DFT results

According to transition-state theory on optB88-vdW//r²SCAN+rVV10 (no better than guessing on published processes), the initial uptake of bis(ethylcyclopentadienyl)ruthenium with no inhibitor on Ru(0001), with a quarter layer of O in hcp hollows (2×2) versus methylated amorphous SiO2 (a model of SiOCH), with 2.8 Si-CH3 and 1.4 OH per nm² (precursor at 10 Pa) (remark: r2SCAN+rVV10 missed its lab check on sticking probabilities; first steps on ideal surfaces, not a film's selectivity; one patch of a glass that a learned potential made; the limits are for a further step that takes 1 s or no time; the slab may have a lower form; this approach missed its lab check on selectivity; uptake on O-covered Ru may be too high; uptake on SiOCH may be too high) has a lower limit of log10 of the uptake rate on O-covered Ru over that on SiOCH (150 °C) of 14.4 and a upper limit of log10 of the uptake rate on O-covered Ru over that on SiOCH (150 °C) of 18.1.